First-principles data

(101) surface of α-cristobalite SiO2 with 4.9 Q³ silanols/nm², band of the torsion of OH bonded to Si (one mode per cell) at the reacting site after the step Hf-O-H* + HfCl4 → Hf-O-HfCl3* + HCl (earlier: HfCl4 binds at O-H and loses Cl as HCl, then H2O replaces the grafted group's Cl with OH, releasing HCl (three times)), lateral cell size 1.6 nm² by rev-vdW-DF2 (remark: not checked against measurements; the product may have lower forms; less sure, as it couples to atoms that were held) => integrated IR absorption intensity per cell, polarised along the surface normal 0.3 km/mol
a-InGaZnO4 (6.9 OH/nm²), band of the bend of OH bonded to Ga and In (the highest in wavenumber of 4 such; one mode per cell) at the reacting site after the step O-H* + WF6 → O-WF5* + HF, lateral cell size 1.2 nm² by r²SCAN+rVV10 (remark: not checked against measurements; one small patch, and a learned potential made the glass; the product may have lower forms) => integrated IR absorption intensity per cell, polarised along the surface normal 5.3 km/mol
Si(100)-(2×1):H with one H bonded to each Si of every dimer, band of the C-C stretch of CH bonded to two C (mixed with the bend of CH bonded to two C; the 2nd highest in wavenumber of 3 such; one mode per cell) at the reacting site after the step Si-H* + CoCp2 → Si-C5H5* + CoH(C5H5), lateral cell size 1.2 nm² by DFT-PBEsol (remark: not checked against measurements; the product may have lower forms) => integrated IR absorption intensity per cell, polarised along the surface normal 0.9 km/mol
β-Si3N4(0001) with 6.0 NH2 and 6.0 NH per nm², band of the less bonded N-H stretch of hydrogen-bonded NH2 bonded to Hf and Si (one mode per cell) at the reacting site after the step N-H* + HfI4 → N-HfI3* + HI, 1.5 nm² cell by r²SCAN+rVV10 (remark: not checked against measurements; the product may have lower forms) => integrated IR absorption intensity per cell, polarised along the surface normal 11 km/mol
hydroxylated α-Al2O3(0001) slab bearing 15.3 bridging OH per square nanometer of surface, band of the bend of OH bonded to two Al (mixed with the rock of CH3 bonded to Al; the 2nd highest in wavenumber of 3 such; 2 modes per cell) at the reacting site after the step O-SiMe3* + Al2Me6 → O-Al2Me5* + SiMe4 (earlier: SiMe3(NMe2) binds at O-H and loses NMe2 as HNMe2), lateral cell size 1.4 nm² by rev-vdW-DF2 (remark: not checked against measurements; the product may have lower forms; less sure, as it couples to atoms that were held) => integrated IR absorption intensity per cell, polarised along the surface normal 15 km/mol
bare Rh(111), band of the antisymmetric deformation of CH3 bonded to N (the higher in wavenumber of 2 such; 2 modes per cell) at the reacting site after the step SiMe3(NMe2) → SiMe3* + NMe2*, 1.0 nm² cell by r²SCAN+rVV10 (remark: not checked against measurements; the product may have lower forms) => integrated IR absorption intensity per cell, polarised along the surface normal 1.7 km/mol
aminated monoclinic HfO2(001), with 3.8 bridging NH2 and 3.8 bridging OH per nm², band of the wag of NH2 bonded to two Hf (mixed with the Mo-O stretch of O bonded to Hf and Mo; one mode per cell) at the reacting site after the step N-H* + MoO2Cl2 → N-MoO2Cl* + HCl, 1.1 nm² cell by rev-vdW-DF2 (remark: not checked against measurements; the product may have lower forms) => integrated IR absorption intensity per cell, polarised along the surface normal 21 km/mol
bare Mo(110) surface, band of the antisymmetric deformation of CH3 bonded to C (one mode per cell) at the reacting site before the step Et* → CH2=CH2* + H* (earlier: Et is adsorbed alone), lateral cell size 1.1 nm² by r²SCAN+rVV10 (remark: not checked against measurements) => integrated IR absorption intensity per cell, polarised along the surface normal 0.0 km/mol